When a Br atom (bonded to Si, and to Ir of the surface; one of 3 alike) of intact adsorbed SiBr4 on bare Ir(111) (coverage 0.98 per nm²) is calculated with r2SCAN ΔSCF on r2SCAN+rVV10 geometries (remark: its lab check passed, but had no case like this; at best metastable, as a reacted form is lower), the Br 3d5/2 binding energy (referenced to the Fermi level, calibrated to one measured line) is 68.71 eV.
We ran rev-vdW-DF2 on Al(CH3)3* → Al(CH3)2* + CH3* over Ru(10-15) precovered with acetylacetonate at 1.8 nm⁻² (1.69 nm² cell, acac: acetylacetonate) and found that its breaking Al-C bond distance at the TS is 2.69 Å, its magnitude of the imaginary vibrational wavenumber at the saddle point, slab kept rigid is 96 cm^-1, its net adsorbate charge at the transition state from Bader analysis is 0.65 e and its ZPE(TS) − ZPE(reactant state) is -0.01 eV.